First-principles data

La2Ni3Si (Fmmm); r²SCAN; spectral reflectance R(λ) at 450 nm: 53 %; spectral reflectance R(λ) at 550 nm: 58 %; spectral reflectance R(λ) at 633 nm: 64 %; spectral reflectance R(λ) at 650 nm: 64 %
C18H34MnN4O14 (P-1); r2SCAN+rVV10; volume magnetization μ0M: 0.093 T
SrYScTe4 (P2/m); r2SCAN+rVV10; principal component of the electric field gradient at the scandium site: -2.11 ×10²¹ V/m²; electric field gradient asymmetry η at the scandium nucleus: 0.13; abs(CQ) for Sc: 11.2 MHz; highest pure quadrupole resonance frequency of scandium: 2.40 MHz
Ti3NbMn2 (P4/mmm); r²SCAN; colour parameter L*: 78; CIELAB red-green coordinate a*: 1; CIE 1976 b* coordinate: -1; CIELAB chroma C*: 2
MnAgZn3 (Cmcm); r²SCAN; nearest-neighbour Zn–Zn distance: 2.43 angstrom; Ag–Zn nearest-neighbor distance: 2.69 angstrom; nearest-neighbour Mn–Mn distance: 2.80 angstrom
rhombohedral alite (Ca3SiO5); r²SCAN; Pugh ratio (K/G): 2.00; compressional wave velocity: 7.64 km/s; transverse speed of sound: 4.18 km/s; average sound speed v_avg: 4.67 km/s; TD: 582 K; minimum lattice thermal conductivity κ_min: 1.6 W/m-K
La4ScMg5 (P4/mmm); r²SCAN; average QTAIM atomic volume of La: 32.6 Å3; average QTAIM atomic volume of Sc: 20.8 Å3; average QTAIM atomic volume of Mg: 29.3 Å3
AuPaBr6 (P-1); r2SCAN + SOC; hole-band spin splitting: 0.00 meV; linear-in-k valence-band spin-splitting parameter: 0.00 eV Å; conduction-electron spin splitting: 0.00 meV; linear spin-splitting coefficient of the conduction band: 0.00 eV Å